When CuRu3 [P4/mmm] (on the lattice of CuAl3) is calculated with r2SCAN, the DOS within ~0.2 eV of E_F is 1.406 states/eV per atom and the average band velocity magnitude at E_F is 3.527 10⁵ m/s.
We ran non-SCC DFTB (tight binding) on beta-cristobalite SiO2 [I-42d] (-1% biaxial strain in the (001) plane) and found that its strain energy E_s is 0.338 meV per atom and its average of the two in-plane principal stresses (tension taken as positive) is -0.385 GPa.